Computed values

formula & space group & case & method & result \\
\hline
orthorhombic SiSn & Fmmm & -3.6% isotropic strain within the (010) plane & AM05 & strain-induced change in total energy 26.61 meV/atom; average in-plane stress (tensile positive) -4.124 GPa \\
hexagonal sodium iron nitride (NaFeN) & P6₃mc & - & DFT-LDA & calculated bandgap energy 0.27 eV \\
rock salt sodium hydride & - & +2% isotropic strain within the (001) plane & DFT (r2SCAN) & calculated minimum direct energy gap 5.196 eV \\
tetragonal intermetallic MgCu₆Zn & P4/mmm & +1.6% isotropic strain within the (110) plane & DFT (r2SCAN) & (110) out-of-plane strain -1.207 % \\
W₂S₃Se & - & 2D sheet, uniaxial Δa/a_0 = +1%, with a the shortest lattice vector & hybrid DFT (HSE06) & calculated minimum direct energy gap 2.244 eV \\
Cd4Ga2O7 & P63/mmc & - & DFT (PBEsol) & V/N 13.6 Å³ per atom \\
orthorhombic hafnium tungsten oxide (HfWO₅) & Pmn2₁ & - & DFT-LDA & unit-cell parameter a 3.812 Å; length of lattice vector b 3.871 Å; unit cell dimension c 13.13 Å; mass per unit volume 7.585 g/cc; nearest-neighbor distance averaged over all atoms 1.885 Å \\
sillimanite (Al₂SiO₅) & - & +0.8% isotropic strain within the (100) plane & DFT (PBEsol) & electron effective mass 0.41 mₑ \\